Simulation summary

formula	functional	remark	adatom-surface atom exchange rate per path at 25 °C [s⁻¹]	adatom-surface atom exchange rate per path at 100 °C [s⁻¹]	adatom-surface atom exchange rate per path at 250 °C [s⁻¹]	adatom-surface atom exchange rate per path at 400 °C [s⁻¹]
isolated Cu adatom on Cu(100) with 0.25 ML of Au substituted into the surface layer	transition-state theory on r2SCAN+rVV10	not checked against measurements; the added element's arrangement is assumed; the prefactor is assumed, and may be tenfold off	390	40000	7.6e+06	1.4e+08
single W adatom on the Mo(110) surface whose outermost layer is one-quarter In	transition-state theory on RPBE with r2SCAN+rVV10's prefactor	not checked against measurements; the added element's arrangement is assumed; the prefactor is assumed, and may be tenfold off	7.8e-23	8.6e-16	9.2e-08	0.0026
single Mo adatom on the W(110) surface whose outermost layer is one-quarter Pt	transition-state theory on PBEsol with r2SCAN+rVV10's prefactor	not checked against measurements; the added element's arrangement is assumed; the prefactor is assumed, and may be tenfold off	9e-08	0.00075	22	6600